Computed values

amorphous In-Ga-Zn oxide (In:Ga:Zn = 1:2:1), In atom (bonded to 5 O; 2.60 Å from the defect) at interstitial H (charge -1; as H on metal; nearest metals In at 1.8 Å, In at 2.6 Å, In at 3.2 Å, In at 3.4 Å and Ga at 3.4 Å) | HSE06 on r2SCAN geometries (remark: such values missed their lab check, which had only other elements; a learned potential made the glass; usually not the lowest form at this charge) | ¹¹⁵In quadrupolar coupling constant C_Q 164 MHz
non-crystalline HfO2 with 6.7 surface OH groups per square nanometer, reaction [C6H5S]* + Hf(NMe2)4 → NMe2* + [C6H5S]Hf(NMe2)3 (Hf(NMe2)4 = tetrakis(dimethylamido)hafnium) at a full inhibitor layer of benzenethiol (bound by PhSH + OH* → C6H5S* + H2O; 4.2 per nm²), surface cell area 1.19 nm², p = 10 Pa | transition-state theory on rev-vdW-DF2//r2SCAN+rVV10 (remark: not checked against measurements; from a constrained structure, not a true saddle; one patch of a glass that a learned potential made; with estimated vibrations) | log10 of the site-normalized net reaction rate in s⁻¹ at 150 °C, with competing channels neglected -31.4 | log10 of the site-normalized net reaction rate in s⁻¹ at 250 °C, with competing channels neglected -26.9 | log10 of the site-normalized net reaction rate in s⁻¹ at 350 °C, with competing channels neglected -23.8
one Ir atom on free-standing monolayer 1H-MoS2 with two S vacancies, one in each face and as close as they can be, at 4% biaxial tension, where it lands | r2SCAN+rVV10 (remark: this method missed its lab check) | normal distance to the central plane of the 2D layer 0.66 Å
gas-phase dissociative electron attachment e⁻ + 1,3-C4F6 → CF2CFCCF2 + F⁻, parent molecule: hexafluoro-1,3-butadiene | r2SCAN-D4//ωB97X-D3(BJ) (remark: not checked against measurements) | Eth (thermochemical, 0 K) 1.08 eV